Computed values

According to DFT-LDA, Mg4VN4 (P-43m) (+1.2% biaxial strain in the (001) plane) has a net magnetic moment of 0.11 μB/atom. According to GGA-PBEsol, orthorhombic MnCoPdNi (Pmm2, No. 25) (+2.25% biaxial strain in the (100) plane) has a net magnetic moment of 1.57 μB/atom. According to GGA-PBEsol, orthorhombic MnCoPd$_{3}$Pt$_{3}$ (Pmm2, No. 25) has a net magnetic moment of 0.94 μB/atom. At the GGA-PBEsol level, tetragonal Fe$_{7}$CoPdNi$_{5}$ (P4mm, No. 99) shows a net magnetic moment of 1.65 μB/atom. According to PBE+U, tetragonal CrWO$_{5}$ (P4/n, No. 85) has a net magnetic moment of 0.29 μB/atom. According to GGA-PBE, cubic VFe$_{10}$Pd$_{12}$C$_{6}$ (F-43m, No. 216) has a net magnetic moment of 0.57 μB/atom. At the r²SCAN level, cubic MnZrF6 (Fm-3m) shows a net magnetic moment of 0.62 μB/atom. At the GGA-PBE level, monoclinic Fe$_{2}$CoNiB$_{4}$ (Pm, No. 6) (-1.5% biaxial strain in the (100) plane) shows a net magnetic moment of 0.15 μB/atom. At the LDA (VWN) level, cubic V$_{2}$FeSi (Fm-3m, No. 225) (remark: not the ground state) shows a net magnetic moment of 0.43 μB/atom. At the GGA-PBEsol level, orthorhombic Mn$_{2}$PdNi$_{5}$ (Pmmm, No. 47) shows a net magnetic moment of 1.15 μB/atom. At the LDA (VWN) level, L10 MnGa (P4/mmm) shows a net magnetic moment of 1.23 μB/atom. According to DFT-LDA, tetragonal TiNbO$_{4}$ (I-4m2, No. 119) has a net magnetic moment of 0.00 μB/atom. According to PBE+U, CdCuW2O8 (P2) has a net magnetic moment of 0.08 μB/atom. According to DFT-LDA, AuBe5-type ZrNi$_{5}$ (F-43m, No. 216) (remark: doubtful) has a net magnetic moment of 0.11 μB/atom. According to LDA (VWN), B2 CuZr (+3% biaxial strain in the (111) plane) has a net magnetic moment of 0.00 μB/atom. According to GGA-PBE, Eu1 N2 Si1 (P3m1) has a net magnetic moment of 1.73 μB/atom.